Calculated properties

Q: What does r2SCAN+rVV10+SOC give for the point defect Pb_Ge (4-fold site) in orthorhombic Sr2Au4Ge3As (No. 21) (1-in-9 replacement)?
A: The density of states N(E) averaged over approximately E_F ± 0.4 eV is 0.358 states/eV per atom.

Task: estimate the PBEsol result for the (100) surface of orthorhombic Hg3SSe2 (No. 36) (6.4 Å thick).
Answer: electron affinity χ 4.49 eV